Simulation summary

Compound & Symmetry & System & Theory & Remark & Result \\
\hline
theta-alumina & - & hydrogen–hydrogen defect pair (H_i–H_i), most favourable atomic arrangement for each defect charge & DFT (r2SCAN) & the pair may not be bound; not checked against measurements & relaxation volume for q = +2, EF at the VBM 5.4 Å^3; relaxation volume in charge state +2 with the Fermi level at the conduction band minimum 19.8 Å^3; gradient of formation energy against tensile biaxial strain, (001) plane, charge +2, p-type limit (EF at VBM) -139 meV/%; dE_f/dε (uniaxial stress ∥ [100], tensile ε > 0, q = +2, EF = E_VBM) -60 meV/% \\
diamond cubic silicon & - & yttrium interstitial, most favourable atomic arrangement for each defect charge & DD-r²SCAN & the spin is unsure & relaxation volume for q = +1, EF at the VBM 23.6 Å^3; relaxation volume in charge state +1 with the Fermi level at the conduction band minimum 20.9 Å^3; gradient of formation energy against tensile biaxial strain, (001) plane, charge +1, p-type limit (EF at VBM) -185 meV/%; strain derivative of the defect formation energy for uniaxial stress along [110] (tensile strain positive), charge state +1, EF at the VBM, minimum over defect orientations -96 meV/%; max ∂E_form/∂ε for [110] uniaxial stress, tension positive, maximum taken over orientations, charge state q = +1, εF = VBM -77 meV/% \\
monoclinic HfO2 & P21/c & N on O's site next to Si on Hf's site, in its lowest form at each charge & DFT (r2SCAN) & not checked against measurements & relaxation volume for q = +3, EF at the VBM -2.9 Å^3; relaxation volume in charge state +3 with the Fermi level at the conduction band minimum -0.3 Å^3; gradient of formation energy against tensile biaxial strain, (001) plane, charge +3, p-type limit (EF at VBM) -43 meV/%; dE_f/dε (uniaxial stress ∥ [100], tensile ε > 0, q = +3, EF = E_VBM) 6 meV/% \\
4H-silicon carbide & - & nickel interstitial, most favourable atomic arrangement for each defect charge & DD-r²SCAN & not checked against measurements & relaxation volume for q = +1, EF at the VBM 9.3 Å^3; relaxation volume in charge state +1 with the Fermi level at the conduction band minimum 9.8 Å^3; gradient of formation energy against tensile biaxial strain, (001) plane, charge +1, p-type limit (EF at VBM) -284 meV/%; strain derivative of the defect formation energy for uniaxial stress along [100] (tensile strain positive), charge state +1, EF at the VBM, minimum over defect orientations -118 meV/%; max ∂E_form/∂ε for [100] uniaxial stress, tension positive, maximum taken over orientations, charge state q = +1, εF = VBM -104 meV/% \\
beta-gallium oxide & - & gold interstitial, ground-state configuration along the migration path & DFT (r2SCAN) & not checked against measurements & relaxation volume for q = +1, EF at the VBM 19.1 Å^3; relaxation volume in charge state +1 with the Fermi level at the conduction band minimum 26.3 Å^3 \\
HfSi2 & Cmcm & C on Si's site, the 4c Si site whose nearest neighbor is Si at 2.58 Å & DFT (r2SCAN) & - & point-defect relaxation volume from a 216-site supercell calculation -4.3 Å^3; minimum interatomic distance between the defect atom and Si 2.06 Å; C defect-atom offset from the site center, Δr 0.54 Å; Bader charge of the C defect atom -1.76 e \\
ordered Hf0.5Zr0.5O2 & Pc & beryllium interstitial, ordered alloy, lowest-energy configuration along the migration path & DFT (PBEsol) & a rival form or path lies close; not checked against measurements & relaxation volume for q = +2, EF at the VBM 3.6 Å^3; relaxation volume in charge state +2 with the Fermi level at the conduction band minimum 8.1 Å^3 \\
β-silicon nitride & P63/m & hafnium substituting for silicon, most favourable atomic arrangement for each defect charge & DD-r²SCAN & not checked against measurements & relaxation volume in charge state 0 12.1 Å^3; dE_f/dε for biaxial strain in the (001) plane, tension positive, q = 0 -262 meV/%; dE_f/dε for uniaxial stress ∥ [100] (ε > 0 in tension, q = 0, min. over orientations) -128 meV/%; dE_f/dε for uniaxial stress ∥ [100] (ε > 0 in tension, q = 0, max. over orientations) -49 meV/% \\
Pt & Fm-3m & H trapped at a vacancy, H next to 3 Pt & DFT (r2SCAN) & run without spin, though r2SCAN would give the crystal moments; rough, from a coarse k-mesh & relaxation volume -3.9 Å^3 \\
wurtzite AlN & P63mc & Tc on Al's site, in its lowest form at each charge & DD-r²SCAN & not checked against measurements & relaxation volume for q = +1, EF at the VBM 3.9 Å^3; relaxation volume in charge state +1 with the Fermi level at the conduction band minimum 10.9 Å^3; gradient of formation energy against tensile biaxial strain, (001) plane, charge +1, p-type limit (EF at VBM) -53 meV/%; strain derivative of the defect formation energy for uniaxial stress along [100] (tensile strain positive), charge state +1, EF at the VBM, minimum over defect orientations -24 meV/%; max ∂E_form/∂ε for [100] uniaxial stress, tension positive, maximum taken over orientations, charge state q = +1, εF = VBM -8 meV/% \\
zinc-blende SiGe & F-43m & interstitial K, an ordered alloy, in the lowest form on its migration path & DFT (PBEsol) & a rival form or path lies close; not checked against measurements & relaxation volume for q = +1, EF at the VBM 28.3 Å^3; relaxation volume in charge state +1 with the Fermi level at the conduction band minimum 25.2 Å^3 \\
wurtzite gallium nitride & P63mc & nickel interstitial, most favourable atomic arrangement for each defect charge & hybrid DFT (HSE06) & not checked against measurements & relaxation volume in charge state 0 12.9 Å^3; dE_f/dε for biaxial strain in the (001) plane, tension positive, q = 0 -255 meV/%; dE_f/dε for uniaxial stress ∥ [100] (ε > 0 in tension, q = 0, min. over orientations) -99 meV/%; dE_f/dε for uniaxial stress ∥ [100] (ε > 0 in tension, q = 0, max. over orientations) -62 meV/% \\
quartz (silica) & P3221 & arsenic–fluorine defect pair (As_Si–F_O), most favourable atomic arrangement for each defect charge & DFT (r2SCAN) & not checked against measurements & relaxation volume in charge state 0 26.3 Å^3; dE_f/dε for biaxial strain in the (001) plane, tension positive, q = 0 -122 meV/%; dE_f/dε for uniaxial stress ∥ [100] (ε > 0 in tension, q = 0, min. over orientations) -74 meV/%; dE_f/dε for uniaxial stress ∥ [100] (ε > 0 in tension, q = 0, max. over orientations) -23 meV/% \\
θ-TaN & P-6m2 & W on Ta's site & DFT (PBEsol) & not checked against measurements & relaxation volume -1.6 Å^3; biaxial strain coefficient of the formation energy, (001) plane, tensile strain positive 52 meV/%; slope of defect formation energy vs. axial tensile strain, uniaxial stress in the [100] direction 18 meV/% \\
B2 nickel monoaluminide & - & molybdenum substituting for aluminum & DFT (r2SCAN) & not checked against measurements & relaxation volume 4.7 Å^3; biaxial strain coefficient of the formation energy, (001) plane, tensile strain positive -38 meV/%; slope of defect formation energy vs. axial tensile strain, uniaxial stress in the [100] direction -11 meV/% \\
tetragonal rutile tin dioxide & - & oxygen self-interstitial, most favourable atomic arrangement for each defect charge & DD-r²SCAN & not checked against measurements & relaxation volume for q = +2, EF at the VBM 7.3 Å^3; relaxation volume in charge state +2 with the Fermi level at the conduction band minimum 24.5 Å^3; gradient of formation energy against tensile biaxial strain, (001) plane, charge +2, p-type limit (EF at VBM) -136 meV/%; strain derivative of the defect formation energy for uniaxial stress along [100] (tensile strain positive), charge state +2, EF at the VBM, minimum over defect orientations -51 meV/%; max ∂E_form/∂ε for [100] uniaxial stress, tension positive, maximum taken over orientations, charge state q = +2, εF = VBM -3 meV/% \\
molybdenum disilicide (MoSi2) & I4/mmm & boron interstitial & DFT (r2SCAN) & - & point-defect relaxation volume from a 225-site supercell calculation 6.7 Å^3; minimum interatomic distance between the defect atom and Si 1.99 Å; Bader charge of the B defect atom -2.33 e \\
C & Fd-3m & Mn on C's site, in its lowest form at each charge & DD-r²SCAN & - & relaxation volume in charge state 0 8.8 Å^3; (dE_f/dε_∥)_min over orientations, (001) biaxial strain, tension positive, q = 0 -480 meV/%; upper bound over defect orientations of the formation energy change per unit tensile biaxial strain in the (001) plane, defect charge 0 -448 meV/%; dE_f/dε for uniaxial stress ∥ [110] (ε > 0 in tension, q = 0, min. over orientations) -238 meV/%; dE_f/dε for uniaxial stress ∥ [110] (ε > 0 in tension, q = 0, max. over orientations) -222 meV/% \\
copper (Cu) & Fm-3m & platinum–vacancy defect pair (Pt_Cu–V_Cu), ground-state configuration along the migration path & DFT (PBEsol) & this method missed its lab check & relaxation volume 0.2 Å^3 \\
m-zirconia & - & chlorine–fluorine defect pair (Cl_O–F_O), most favourable atomic arrangement for each defect charge & DD-r²SCAN & not checked against measurements & relaxation volume for q = +2, EF at the VBM 1.1 Å^3; relaxation volume in charge state +2 with the Fermi level at the conduction band minimum 1.7 Å^3; gradient of formation energy against tensile biaxial strain, (001) plane, charge +2, p-type limit (EF at VBM) -204 meV/%; dE_f/dε (uniaxial stress ∥ [100], tensile ε > 0, q = +2, EF = E_VBM) 70 meV/% \\
CoSi & P213 & Ga on Co's site & DFT (r2SCAN) & - & point-defect relaxation volume from a 216-site supercell calculation 7.1 Å^3; minimum interatomic distance between the defect atom and Si 2.46 Å; Ga defect-atom offset from the site center, Δr 0.07 Å; Bader charge of the Ga defect atom 0.38 e \\
MgO & Fm-3m & Os on Mg's site, in its lowest form at each charge & hybrid DFT (HSE06) & not checked against measurements & relaxation volume for q = +1, EF at the VBM 2.3 Å^3; relaxation volume in charge state +1 with the Fermi level at the conduction band minimum 12.6 Å^3 \\
B1 titanium carbide & - & indium substituting for titanium & DFT (PBEsol) & not checked against measurements & relaxation volume 7.3 Å^3; biaxial strain coefficient of the formation energy, (001) plane, tensile strain positive -189 meV/%; slope of defect formation energy vs. axial tensile strain, uniaxial stress in the [100] direction -77 meV/% \\
bixbyite indium oxide & Ia-3 & antimony substituting for indium, most favourable atomic arrangement for each defect charge & DD-r²SCAN & not checked against measurements & relaxation volume for q = +2, EF at the VBM -1.4 Å^3; relaxation volume in charge state +2 with the Fermi level at the conduction band minimum 10.0 Å^3; gradient of formation energy against tensile biaxial strain, (001) plane, charge +2, p-type limit (EF at VBM) 16 meV/%; strain derivative of the defect formation energy for uniaxial stress along [110] (tensile strain positive), charge state +2, EF at the VBM, minimum over defect orientations -15 meV/%; max ∂E_form/∂ε for [110] uniaxial stress, tension positive, maximum taken over orientations, charge state q = +2, εF = VBM 26 meV/% \\